formula, space group, system, functional, remark, result
La2NiCuGe2 (11-20), "P-6m2, No. 187", t_film = 6.2 Å, r2SCAN, -, E_vac − EF 3.50 eV
CaRuRhC2, "I-4m2, No. 119", -, rev-vdW-DF2, doubtful: it includes the strain energy of another functional's geometry, ΔHf 0.10 eV/atom
In6ReO12, "R-3, No. 148", -, mBEEF, -, maximum spin magnetic moment on a single atom 0.760 Bohr magnetons
CsLi2BiBr6, "R-3, No. 148", -, HISS, -, theoretical electronic band gap 4.53 eV
B2 IrAl, Pm-3m, "Au substituting for Al, 1 in 16", r2SCAN, -, N(E) within ~0.4 eV of EF 0.174 states/eV per atom
Ag8In3, C2/m, -, r2SCAN, -, lattice parameter a 9.365 angstrom; b-axis length 4.189 angstrom; length of lattice vector c 10.73 angstrom; theoretical density 9.864 g/cm3; average nearest-neighbor distance ⟨dNN⟩ 2.939 angstrom; conventional unit cell angle β 105.1 degrees
Zr2TaGe6 (001), "C222, No. 21", t_film = 20.8 Å, HISS, doubtful: it includes the strain energy of another functional's geometry, surface energy σ 1.76 J/m2
MgZn3C4N8, "R-3m, No. 166", -, mBJ, -, theoretical electronic band gap 3.62 eV